HSE06 ΔSCF on r2SCAN geometries run on a-GaZnO (Ga:Zn = 1:5), O atom (of a hydroxyl; neighbours Zn at 1.92 Å (which has 4 O), Zn at 1.95 Å (4 O); H at 0.991 Å; 0.99 Å from the defect) at interstitial H (charge +1; as a hydroxyl; nearest metals Zn at 2.5 Å, Zn at 2.5 Å, Zn at 2.6 Å, Zn at 2.8 Å and Zn at 2.9 Å) (remark: a learned potential made the glass; includes a lasting rearrangement of the glass; without the cell's charged background, about 0.2 eV higher per unit of positive charge) finished: oxygen 1s core-level binding energy minus its mean value in the film without defects = 1.07 eV
RPBE on r2SCAN geometries run on WC in P-6m2, dissolved Ti, rich limits set by the pure elements or spontaneous vacancies, ignoring other compounds (remark: not checked against measurements) finished: activation energy for interstitial diffusion at equilibrium under W-rich conditions, referenced to the most stable site = 10.90 eV, activation energy for interstitial diffusion at equilibrium under C-rich conditions, referenced to the most stable site = 11.30 eV
r2SCAN + T-matrix and Boltzmann transport run on wurtzite AlN in P63mc, Ni on Al's site, charge -1, 2 unpaired electrons, no free-carrier scattering, 1e20 defects/cm³, averaged over directions (remark: this method missed its lab check on dopants that give free carriers; the defect's scattering is probably a little low; leaves out scattering by the defect's spin or reorientation) finished: LTC at 300 K with a 20 nm boundary MFP = 28.5 W m-1 K-1, LTC at 300 K with a 100 nm boundary MFP = 57.1 W m-1 K-1, LTC at 300 K with a 1000 nm boundary MFP = 87.1 W m-1 K-1
DFT (r2SCAN) run on amorphous multicomponent oxide with In, Ga and Zn cations in a mole ratio of 1:4:1, O atom (bonded to 2 Ga and 1 Zn; 2.73 Å from the defect) at interstitial H (charge -1; as a hydroxyl; nearest metals Ga at 2.3 Å, Zn at 2.6 Å, Ga at 2.6 Å, In at 2.8 Å and Zn at 2.9 Å) (remark: not checked against measurements; a learned potential made the glass; metals trap two of the electrons, and in HSE06 such forms are almost never as stable as charge +1; includes a lasting rearrangement of the glass; without the cell's charged background, about 0.2 eV higher per unit of positive charge; with the core hole its sign may differ) finished: initial-state contribution to the O 1s binding energy shift from the average over O atoms in the defect-free film = 0.43 eV, initial-state oxygen 1s core-electron binding energy minus that of the same atom without the defect = -0.04 eV
PBEsol ΔSCF on r2SCAN+rVV10 geometries run on clean Pt(111), C atom (in C5MoO5; bonded to O and Mo, and to Pt of the surface; one of 3 alike) of reacted Mo(CO)6 (split into C5MoO5 (on Pt) and CO (on Pt)), areal coverage of 0.94 per square nanometer (remark: its lab check passed, but had no case like this; other products may be lower) finished: C 1s core-level binding energy relative to EF (calibrated against one experimental peak) = 285.40 eV
r2SCAN+rVV10 run on α-cristobalite SiO2(101) surface with 4.9 single silanol groups per nm², loss peak (mostly the scissor of OH2 bonded to La) in the infrared difference spectrum (after less before, reacting groups only, field normal to the surface, 20 cm-1 line width) of the step La-O-H* + HfCl4 → La-O-HfCl3* + HCl (earlier: LaCp3 binds at O-H and loses Cp as CpH, then H2O replaces the grafted group's Cp with OH, releasing CpH (twice)), A_cell = 1.6 nm² (remark: such values missed their lab check in r2SCAN+rVV10; other bonds also changed, which the equation doesn't show; the product may have lower forms) finished: band position (harmonic approximation) = 1644 cm-1
harmonic transition-state theory on r2SCAN+rVV10//rev-vdW-DF2 run on H2(ads) → 2 H(ads) on Si-terminated NiSi2(111), Cl precoverage 9.5 nm⁻², lateral cell area: 1.15 nm² (remark: the same calculation in rev-vdW-DF2 missed its lab check on clean surfaces' barriers; the surface itself rearranges; DFT didn't follow the whole path) finished: log₁₀ of the forward rate constant kf (s⁻¹) at 200 °C = 0.4, log₁₀ of the forward rate constant kf (s⁻¹) at 300 °C = 2.0, log₁₀ of the forward rate constant kf (s⁻¹) at 400 °C = 3.2, log10 of the reverse rate coefficient in s⁻¹ per surface site at 300 °C, for unit coverages of the reacting species = 2.9, log10 of the unblocked reaction probability per gas-surface encounter at 300 °C (no blocking by the layer) = -9.8
DD-r2SCAN run on diamond cubic Si, platinum-indium pair (Pt_Si–In_Si), total spin moment of 1 μB in the 0 charge state and 0 μB in the -1 charge state finished: configuration-coordinate difference ΔQ between the q = 0 and q = -1 equilibrium geometries = 2.85 amu^½ Å, largest shift in atomic position between the relaxed 0 and -1 charge states = 0.15 Å